We ran DFT (r2SCAN) on NaCl-type AsPa and found that its per-atom electron population of the occupied Pa(6d) states is 2.9, its per-atom electron population of the occupied Pa(5f) states is 1.7, its occupied Pa 5f band centre relative to EF is -1.11 eV, its per-atom electron population of the occupied As(4s) states is 1.3, its occupied As 4s band centre relative to EF is -11.10 eV and its per-atom electron population of the occupied As(4p) states is 3.3.